Simulation summary

crystal; space group; functional; remark; magnetic moment per atom [μB per atom]
Al2ZnPd2; No. 127; r2SCAN; -; 0.00
ReW4Si10; No. 139; r2SCAN; -; 0.00
WNb12Ta3Cu16O48; No. 8; r2SCAN; the magnetic order is undecided; 0.01
cadmium diarsenide; No. 98; r²SCAN+rVV10; -; 0.00
In32PtSb31; No. 8; r²SCAN+rVV10; -; 0.00
Bi4Ti3O12; Pc; r2SCAN; -; 0.00
Sr2Ta2O7; Cmcm; r2SCAN; -; 0.00
Zn2SiO4-III; Pnma; r2SCAN; -; 0.00
KGd(CO3)2; R-3; r2SCAN; the magnetic order is undecided; 0.70
Cs2PtGe2; P-1; r²SCAN+rVV10; -; 0.00
MoTaCsSe2S2; No. 25; r²SCAN+rVV10; -; 0.00
Pb8Li6NaCl24; No. 5; HSE06; -; 0.00
InZr2C; No. 63; r2SCAN; -; 0.00
WV; No. 227; PBEsol; -; 0.00
GaCo3TaTi; No. 156; r2SCAN; -; 0.50
Y2Se2S; No. 62; r²SCAN+rVV10; -; 0.00
ScMoP3O12; No. 148; r2SCAN; -; 0.00
Ni2FeTe; No. 63; r2SCAN; -; 1.03
Sc5ZrN4; P63/mmc; r²SCAN+rVV10; -; 0.00
Sn4Cd2Ag8GdLiSe8S8; No. 5; r²SCAN+rVV10; the magnetic order is undecided; 0.22
Na2BaPb2TeSe3; R3m; r²SCAN+rVV10; -; 0.00
CoAl2Te4; P-3m1; r²SCAN+rVV10; the magnetic order is undecided; 0.14
PdLaSe; No. 129; r2SCAN; -; 0.00
Ti3SiB4; P63/mmc; r2SCAN; -; 0.00